Calculated properties

compound  case  method  remark  magnitude of the vacuum potential step across the slab [eV]
t-ZrO<sub>2</sub> (100) slab in vacuum (P42/nmc, 8 cation layers)  indexed on a 3.6 × 3.6 × 5.2 Å cell, with 4 H2O taken up on each face per 37 Å² cell  r2SCAN on r2SCAN+rVV10 geometries  not checked against measurements; some molecules are loosely bound and turn easily; sensitive to the arrangement of H  0.01
a free-standing (010) film of 6 cation layers cut from antipolar orthorhombic (Pbca) Hf0.5Zr0.5O2  indexed on a 10.0 × 5.2 × 5.1 Å cell, Hf and Zr in alternate planes, with 2 H2O taken up on each face per 51 Å² cell  LDA on r2SCAN+rVV10 geometries  not checked against measurements; sensitive to the arrangement of H  0.24
t-HfO<sub>2</sub> (110) slab in vacuum (P42/nmc, 2 cation layers)  indexed on a 3.6 × 3.6 × 5.2 Å cell, with 2 H2O taken up on each face per 26 Å² cell  PBEsol on r2SCAN+rVV10 geometries  not checked against measurements; sensitive to the arrangement of H  0.01